First-principles data

Q: What does r2SCAN+rVV10 give for Ba6N3ClF2 (P-3m1)?
A: The computed band gap is 1.11 eV.

Task: estimate the DFT (r2SCAN) result for NaTlS (R-3m).
Answer: formation energy -0.84 eV per atom

Q: What does linear response in r2SCAN give for Ti4ON3 (R-3m)?
A: The electron-phonon coupling λ is 0.95.

Q: What does PBEsol, quasi-harmonic to first order give for TbRu2P2 (I4/mmm)?
A: The mean linear thermal expansion at 300 K by PBEsol is 8.4 10⁻⁶/K, the mean linear thermal expansion from 300 to 1000 K by PBEsol is 9.1 10⁻⁶/K, the mean Grüneisen parameter at 300 K by PBEsol is 1.84 and the thermal pressure coefficient at 300 K by PBEsol is 4.46 MPa/K.